Computed values

Q: What does DD-PBE0 on HSE06 geometries give for W on Hf's site in HfO2 (Pca21) (charge -1, spin 3/2, about C1 symmetry, nucleus: O with 3 Hf at 2.10 to 2.23 Å and 1 W at 2.23 Å, 2.23 Å from the atom with the most spin) (remark: the electron may be partly the host's own)?
A: The ¹⁷O hyperfine coupling (Axx + Ayy + Azz)/3 is -4.43 MHz, the ¹⁷O anisotropic HFCC A_aniso (A∥ = A_iso + 2A_aniso) is 1.37 MHz, the CQ(¹⁷O) is -1.74 MHz and the net spin within the atom's Voronoi cell is 0.072 electrons.